Simulation summary

[PBEsol] Al [#225], iodine atoms randomly occupying aluminum lattice sites, concentration of 5.8 per 100 host sites (remark: the lattice partly rebuilt itself on relaxing; a cell changed shape, which a film might not allow): typical I–I nearest-neighbor distance = 3.61 Å, typical distance d(I–Al) to the closest Al atom = 2.84 Å, typical Al–Al nearest-neighbor distance = 2.75 Å